Simulation summary

compound  space group  case  theory  remark  minimum tungsten–carbon separation r_min [Å]  d(W–C) for the 2nd closest C atom [Å]  d(W–C) for the 3rd–4th nearest C atoms [Å]
C  Fd-3m  W_C center, charge -1, 1 unpaired electron  PBEsol  rough, as its electronic state depends on the k-points; rough, as its distortion may be an artifact of one k-point  1.84  1.86  1.88